Simulation summary

r2SCAN meta-GGA gives an N dangling bond (backed by two Si) near the interface of nitrided SiO2 on Si0.75Ge0.25(110) strained to Si (0.3 Å into the amorphous SiO2 from interface 2, total charge 0, reaction: N• + H2 → N-H + H) (remark: one path at one site in one model; the released atom ends up bonded, not free; the reactants have a lower arrangement; not checked against measurements) a forward activation energy of 0.61 eV and an energy of reaction (final minus initial state) of -0.89 eV.
HSE06 hybrid DFT gives a C DB (C3≡C•, central C on a top-layer Si site) near the SiO2/4H-SiC interface (polar faces, model 4) (0.9 Å into the 4H-SiC from interface 1, the Si face, (0001), of 4H-SiC against SiO2, total charge 0, reaction: C• + H2 → C-H + H) (remark: one path at one site in one model; this method missed its lab check) a forward activation energy of 0.56 eV, an activation energy of the reverse reaction of 0.18 eV and an energy of reaction (final minus initial state) of 0.38 eV.